SevenNet-0 (machine-learned potential) run on FeCoNi (I4mm, No. 107) (remark: doubtful: it relaxed to a cell whose proportions differ from the given one's by over 8%) finished: lowest zone-center optical phonon frequency (negative if imaginary) = 128.0 cm⁻¹
DFT-PBEsol run on SnGeSeTe (R3m, No. 160) finished: calculated energy gap = 0.22 eV
DFT-PBEsol run on (100) rutile-type ZrO2 surface, thickness t = 7.4 Å finished: surface energy γ = 1.32 J m⁻²; vs experimental value: ZrO2 (amorphous): mean surface energy = 0.7 J/m² (surface enthalpy, derived from experimental data)
DFT-PBEsol run on NbWSi4, (100) film, about 8 Å thick ({001} on the underlying tetragonal axes), with Ge for the outermost Si finished: vacuum work function = 4.41 eV
DFT-PBE run on ordered W0.5Mo0.5N (P3m1, No. 156), neutral vacancy on the N sublattice (site 1 of 4), 32-site supercell, all Δμ = 0 relative to the elemental phases finished: E_f = 1.26 eV
DFT-PBE run on (110) Heusler Co2MnSi surface (Fm-3m, No. 225), thickness t = 7.9 Å finished: calculated energy gap = 0.00 eV; vs experimental value: bulk Co2MnSi (full-Heusler, Fm-3m): band gap = 0 eV (metallic, no gap)
MACE-MPA-0 (machine-learned potential) run on Sc2InGaO6 (P-3m1), (10-10) surface, 8.7 Å film finished: surface energy γ = 0.88 J m⁻²
DFT-PBEsol run on (100) Co2PtAl surface (I4/mmm, No. 139), thickness t = 3.6 Å finished: surface energy γ = 2.31 J m⁻²
DFT-r2SCAN run on Y2ScInN4 (I4/mmm, No. 139), neutral vacancy on the In sublattice, 32-site supercell, all Δμ = 0 relative to the elemental phases (remark: doubtful: it includes the strain energy of another functional's geometry) finished: E_f = 4.44 eV
DFT-PBE run on AgTaS3 (Cmcm), Re substituting for Ta, 1 in 6 finished: DOS near EF (about ±0.4 eV) = 0.151 states/eV per atom
SevenNet-0 (machine-learned potential) run on spinel CdIn2O4 (Fd-3m, No. 227), neutral H interstitial, 28-site supercell, all Δμ = 0 relative to the elemental phases finished: E_f = 0.21 eV
GFN1-xTB (tight binding) run on Mo4S7Se (Cm) (remark: doubtful: it relaxed to a cell whose proportions differ from the given one's by over 8%) finished: bulk modulus K = 51 GPa